Computed values

With LAK on r2SCAN geometries, we obtain for an In atom (bonded to 6 O; 2.65 Å from the defect) at interstitial H (charge +1; as a hydroxyl; nearest metals Zn at 2.5 Å, Zn at 2.5 Å, Ga at 2.5 Å, In at 2.7 Å and In at 3.2 Å) in In-Ga-Zn oxide (amorphous, 2:1:2 metal atomic ratio) (remark: such values missed their lab check, which had only other elements; a learned potential made the glass) a ¹¹⁵In quadrupolar coupling constant C_Q of -129 MHz.

Calculations on an In atom (bonded to 6 O; 3.08 Å from the defect) at interstitial H (charge -1; as a hydroxyl; nearest metals In at 2.6 Å, In at 2.7 Å, In at 2.7 Å, In at 3.0 Å and In at 3.1 Å) in In-Ga-Zn oxide (amorphous, 4:1:1 metal atomic ratio) with r2SCAN (remark: such values missed their lab check, which had only other elements; a learned potential made the glass; it may ionize in a larger cell; metals trap two of the electrons, and in HSE06 such forms are almost never as stable as charge +1) yield a ¹¹⁵In quadrupolar coupling constant C_Q of 85 MHz and a quadrupole asymmetry parameter η of 0.58.

With HSE06 on r2SCAN geometries, we obtain for an In atom (bonded to 6 O; 3.33 Å from the defect) at an O vacancy with one H 3.5 Å away (charge -1; as H on metal; the missing O was bonded to 1 Ga and 3 Zn; the metals nearest to the vacant site are Zn at 1.5 Å, Ga at 1.7 Å, Zn at 2.0 Å, In at 3.3 Å and Ga at 3.5 Å) in amorphous In-Ga-Zn oxide (In:Ga:Zn = 3:2:1) (remark: such values missed their lab check, which had only other elements; a learned potential made the glass; metals trap two of the electrons, and in HSE06 such forms are almost never as stable as charge +1) a ¹¹⁵In quadrupolar coupling constant C_Q of 220 MHz.

With LAK on r2SCAN geometries, we obtain for an In atom (bonded to 6 O; 3.95 Å from the defect) at interstitial H (charge -1; as H on metal; nearest metals Zn at 1.6 Å, In at 1.9 Å, In at 2.3 Å, Zn at 3.0 Å and Zn at 3.5 Å) in amorphous In-Ga-Zn oxide (In:Ga:Zn = 3:1:1) (remark: such values missed their lab check, which had only other elements; a learned potential made the glass; usually not the lowest form at this charge) a ¹¹⁵In quadrupolar coupling constant C_Q of -130 MHz.

Calculations on an In atom (neighbours O at 2.11, 2.13, 2.15, 2.24, 2.25 and 2.39 Å; nearest metal In at 3.35 Å; 3.11 Å from the defect) at interstitial H (charge +1; as a hydroxyl; nearest metals Ga at 2.4 Å, In at 2.6 Å, Ga at 2.9 Å, In at 2.9 Å and In at 3.1 Å) in amorphous indium gallium oxide with an atomic In:Ga ratio of 2:1 with HSE06 on r2SCAN geometries (remark: such values missed their lab check, which had only other elements; a learned potential made the glass) yield a ¹¹⁵In quadrupolar coupling constant C_Q of 206 MHz and a quadrupole asymmetry parameter η of 0.47.

With r2SCAN, we obtain for an In atom (bonded to 6 O; 2.47 Å from the defect) at interstitial H (charge -1; as a hydroxyl; nearest metals In at 2.5 Å, In at 2.5 Å, In at 2.5 Å, Ga at 2.9 Å and Ga at 3.1 Å) in amorphous indium gallium oxide with an atomic In:Ga ratio of 1:2 (remark: such values missed their lab check, which had only other elements; a learned potential made the glass; metals trap two of the electrons, and in HSE06 such forms are almost never as stable as charge +1; includes a lasting rearrangement of the glass) a ¹¹⁵In quadrupolar coupling constant C_Q of 176 MHz and a quadrupole asymmetry parameter η of 0.88.

With LAK on r2SCAN geometries, we obtain for an In atom (bonded to 6 O; 2.77 Å from the defect) at interstitial H (charge +1; as a hydroxyl; nearest metals Ga at 2.3 Å, Ga at 2.6 Å, In at 2.8 Å, Zn at 2.9 Å and In at 3.0 Å) in melt-quenched amorphous InGaZnO4 (quench rate 3 K/ps) (remark: such values missed their lab check, which had only other elements; a learned potential made the glass; includes a lasting rearrangement of the glass) a ¹¹⁵In quadrupolar coupling constant C_Q of -194 MHz.

With LAK on r2SCAN geometries, we obtain for an In atom (bonded to 5 O; to 6 O without the defect; 2.39 Å from the defect) at an O vacancy (charge +2; the missing O was bonded to 4 In; nearest metals In at 2.1 Å, In at 2.4 Å, In at 2.4 Å, In at 2.7 Å and In at 3.6 Å) in In-Ga-Zn oxide (amorphous, 10:1:1 metal atomic ratio) (remark: such values missed their lab check, which had only other elements; a learned potential made the glass) a ¹¹⁵In quadrupolar coupling constant C_Q of -189 MHz.

Calculations on an In atom (bonded to 6 O; 3.88 Å from the defect) at an O vacancy holding one H (charge -1; as H on metal; the missing O was bonded to 2 In and 1 Ga; nearest metals In at 2.0 Å, In at 2.1 Å, Ga at 2.1 Å, Zn at 2.7 Å and Zn at 3.2 Å) in amorphous In-Ga-Zn oxide (In:Ga:Zn = 2:1:1) with LAK on r2SCAN geometries (remark: such values missed their lab check, which had only other elements; a learned potential made the glass; it may ionize in a larger cell; metals trap two of the electrons, and in HSE06 such forms are almost never as stable as charge +1) yield a ¹¹⁵In quadrupolar coupling constant C_Q of -196 MHz.

With HSE06 on r2SCAN geometries, we obtain for an In atom (bonded to 6 O; 3.89 Å from the defect) at an O vacancy (charge +2; the missing O was bonded to 1 In and 3 Zn; nearest metals In at 1.9 Å, Zn at 2.2 Å, Zn at 2.6 Å, Zn at 3.0 Å and Zn at 3.3 Å) in amorphous indium zinc oxide with an atomic In:Zn ratio of 1:1 (remark: such values missed their lab check, which had only other elements; a learned potential made the glass; includes a lasting rearrangement of the glass) a ¹¹⁵In quadrupolar coupling constant C_Q of 303 MHz.

With HSE06 on r2SCAN geometries, we obtain for an In atom (with a share of the trapped electrons; neighbours O at 2.14, 2.16, 2.19, 2.22 and 2.29 Å; nearest metal In at 2.86 Å; 2.12 Å from the defect) at an O vacancy (charge 0; the missing O was bonded to 4 In; nearest metals In at 1.9 Å, In at 2.1 Å, In at 2.3 Å, In at 2.8 Å and In at 3.9 Å) in amorphous In2O3 (remark: such values missed their lab check, which had only other elements; a learned potential made the glass; the structure isn't a minimum in HSE06; it may ionize in a larger cell) a ¹¹⁵In quadrupolar coupling constant C_Q of -155 MHz and a quadrupole asymmetry parameter η of 0.31.

Calculations on an In atom (bonded to 5 O; 2.22 Å from the defect) at an O vacancy (charge +2; the missing O was bonded to 4 In; nearest metals In at 2.1 Å, In at 2.2 Å, In at 2.2 Å, In at 2.2 Å and Ga at 3.4 Å) in amorphous indium gallium oxide with an atomic In:Ga ratio of 1:1 with LAK on r2SCAN geometries (remark: such values missed their lab check, which had only other elements; a learned potential made the glass) yield a ¹¹⁵In quadrupolar coupling constant C_Q of 166 MHz.

With LAK on r2SCAN geometries, we obtain for an In atom (bonded to 4 O and 1 H; to 5 O without the defect; 1.88 Å from the defect) at interstitial H (charge -1; as H on metal; nearest metals Zn at 1.7 Å, In at 1.9 Å, Zn at 2.9 Å, Zn at 3.4 Å and Ga at 3.5 Å) in In-Ga-Zn oxide (amorphous, 2:1:3 metal atomic ratio) (remark: such values missed their lab check, which had only other elements; a learned potential made the glass; usually not the lowest form at this charge; includes a lasting rearrangement of the glass) a ¹¹⁵In quadrupolar coupling constant C_Q of 220 MHz.

With HSE06 on r2SCAN geometries, we obtain for an In atom (bonded to 5 O; 3.89 Å from the defect) at an O vacancy (charge 0; the missing O was bonded to 2 Ga and 1 Zn; nearest metals Ga at 1.6 Å, Ga at 1.7 Å, Zn at 2.7 Å, Ga at 3.4 Å and Zn at 3.5 Å) in In-Ga-Zn oxide (amorphous, 2:3:1 metal atomic ratio) (remark: such values missed their lab check, which had only other elements; a learned potential made the glass; the sign means little, as η is near 1) a ¹¹⁵In quadrupolar coupling constant C_Q of 118 MHz.

Calculations on an In atom (bonded to 6 O; 3.64 Å from the defect) at an O vacancy holding one H (charge -1; as H on metal; the missing O was bonded to 4 Zn; nearest metals Zn at 1.9 Å, Zn at 1.9 Å, Zn at 2.0 Å, Zn at 2.5 Å and In at 3.0 Å) in amorphous indium zinc oxide with an atomic In:Zn ratio of 1:5 with HSE06 on r2SCAN geometries (remark: such values missed their lab check, which had only other elements; a learned potential made the glass; it may ionize in a larger cell; metals trap two of the electrons, and in HSE06 such forms are almost never as stable as charge +1; the sign means little, as η is near 1) yield a ¹¹⁵In quadrupolar coupling constant C_Q of -199 MHz.

Calculations on an In atom (with a share of the trapped electrons; neighbours O at 2.06, 2.18 and 2.23 Å; nearest metal Zn at 2.64 Å; 1.6 Å from the defect) at an O vacancy with one H 4.2 Å away (charge -1; as H on metal; the missing O was bonded to 2 In and 2 Zn; the metals nearest to the vacant site are In at 1.6 Å, Zn at 2.0 Å, Zn at 2.5 Å, In at 3.1 Å and Zn at 3.3 Å) in amorphous indium zinc oxide with an atomic In:Zn ratio of 1:2 with LAK on r2SCAN geometries (remark: such values missed their lab check, which had only other elements; a learned potential made the glass; it may ionize in a larger cell; metals trap two of the electrons, and in HSE06 such forms are almost never as stable as charge +1) yield a ¹¹⁵In quadrupolar coupling constant C_Q of 346 MHz and a quadrupole asymmetry parameter η of 0.71.

Calculations on an In atom (bonded to 5 O; to 6 O without the defect; 2.52 Å from the defect) at an O vacancy holding two H (charge 0; as two H on metals; the missing O was bonded to 1 In, 1 Ga and 2 Zn; nearest metals Ga at 1.6 Å, Zn at 1.9 Å, In at 2.5 Å, Zn at 2.7 Å and Zn at 3.4 Å) in In-Ga-Zn oxide (amorphous, 4:2:3 metal atomic ratio) with r2SCAN (remark: such values missed their lab check, which had only other elements; a learned potential made the glass; the sign means little, as η is near 1) yield a ¹¹⁵In quadrupolar coupling constant C_Q of 256 MHz and a quadrupole asymmetry parameter η of 0.99.

With HSE06 on r2SCAN geometries, we obtain for an In atom (neighbours O at 2.08, 2.11, 2.14, 2.17 and 2.21 Å; nearest metal Zn at 3.00 Å; 2.44 Å from the defect) at an O vacancy (charge +2; the missing O was bonded to 3 In and 1 Zn; nearest metals Zn at 2.2 Å, In at 2.4 Å, In at 2.5 Å, In at 2.6 Å and In at 3.0 Å) in In-Ga-Zn oxide (amorphous, 5:1:3 metal atomic ratio) (remark: such values missed their lab check, which had only other elements; a learned potential made the glass) a ¹¹⁵In quadrupolar coupling constant C_Q of 212 MHz and a quadrupole asymmetry parameter η of 0.46.

With r2SCAN, we obtain for an In atom (bonded to 5 O; 3.91 Å from the defect) at interstitial H (charge -1; as a hydroxyl; nearest metals Zn at 2.2 Å, In at 2.3 Å, In at 2.6 Å, In at 2.8 Å and In at 3.4 Å) in amorphous indium zinc oxide with an atomic In:Zn ratio of 5:1 (remark: such values missed their lab check, which had only other elements; a learned potential made the glass; it may ionize in a larger cell; metals trap two of the electrons, and in HSE06 such forms are almost never as stable as charge +1) a ¹¹⁵In quadrupolar coupling constant C_Q of -136 MHz and a quadrupole asymmetry parameter η of 0.47.

With HSE06 on r2SCAN geometries, we obtain for an In atom (bonded to 5 O; 3.42 Å from the defect) at an O vacancy holding one H (charge -1; as H on metal; the missing O was bonded to 4 In; nearest metals In at 2.0 Å, In at 2.3 Å, In at 2.3 Å, In at 2.3 Å and In at 3.6 Å) in amorphous In-Ga oxide (In:Ga = 3:1) (remark: such values missed their lab check, which had only other elements; a learned potential made the glass; it may ionize in a larger cell; metals trap two of the electrons, and in HSE06 such forms are almost never as stable as charge +1) a ¹¹⁵In quadrupolar coupling constant C_Q of 315 MHz.

Calculations on an In atom (bonded to 6 O; 2.56 Å from the defect) at interstitial H (charge +1; as a hydroxyl; nearest metals Zn at 2.3 Å, In at 2.6 Å, In at 2.7 Å, In at 2.8 Å and In at 3.0 Å) in amorphous indium zinc oxide with an atomic In:Zn ratio of 2:1 with r2SCAN (remark: such values missed their lab check, which had only other elements; a learned potential made the glass; the sign means little, as η is near 1) yield a ¹¹⁵In quadrupolar coupling constant C_Q of -214 MHz and a quadrupole asymmetry parameter η of 0.90.

With r2SCAN, we obtain for an In atom (bonded to 5 O; 3.33 Å from the defect) (the higher in coupling of 2 such) at an O vacancy holding two H (charge 0; as two H on metals; the missing O was bonded to 1 In and 3 Zn; nearest metals In at 2.0 Å, Zn at 2.1 Å, Zn at 2.1 Å, Zn at 2.3 Å and In at 3.3 Å) in amorphous indium zinc oxide with an atomic In:Zn ratio of 1:3 (remark: such values missed their lab check, which had only other elements; a learned potential made the glass) a ¹¹⁵In quadrupolar coupling constant C_Q of 312 MHz and a quadrupole asymmetry parameter η of 0.65.

With LAK on r2SCAN geometries, we obtain for an In atom (bonded to 5 O; 3.35 Å from the defect) at interstitial H (charge -1; as H on metal; nearest metals Zn at 1.7 Å, Ga at 1.7 Å, Zn at 2.6 Å, Ga at 3.2 Å and In at 3.3 Å) in In-Ga-Zn oxide (amorphous, 1:1:2 metal atomic ratio) (remark: such values missed their lab check, which had only other elements; a learned potential made the glass; usually not the lowest form at this charge; includes a lasting rearrangement of the glass) a ¹¹⁵In quadrupolar coupling constant C_Q of 207 MHz.